formula  symmetry  case  functional  remark  theoretical energy band gap [eV]  experiment
Hg3Cd3S5Se  P3m1  -  HSE06 hybrid DFT  -  0.64  -
rhombohedral Mg2 S1 Te4 Zn3  R3m  under biaxial strain of +0.5% in the (11-20) plane  r2SCAN meta-GGA  -  1.71  -
orthorhombic Mo1 N2 Ti2 V1  Imm2  ε_[001] = -3%, uniaxial  PBEsol+DMFT  -  0.00  -
monoclinic HfO2  -  [001], [010] shear strain component = +3.38%  evGW@r²SCAN  -  6.45  unstrained HfO2 (monoclinic, P21/c): band gap 5.7 eV
trigonal B1 Te1  P-3m1  -  CAM-B3LYP  -  4.98  -
tetragonal Hf1 Mo2 Ti1  P4/mmm  -  HISS+SOC  doubtful: it relaxed to a cell whose proportions differ from the given one's by over 8%  0.00  -
Cu2ZnSnSe3S  Cm  -  HSE06 hybrid DFT  doubtful  0.59  Cu2ZnSn(S0.25Se0.75)4 (alloy, kesterite, I-4): optical gap 1.1 eV (film, solar cell absorber, S/(S+Se) ratio by EDS, external quantum efficiency)
tetragonal Ag1 Ga1 Pd1 Pt1  I4/mmm  -  HSE06 hybrid DFT  -  0.00  -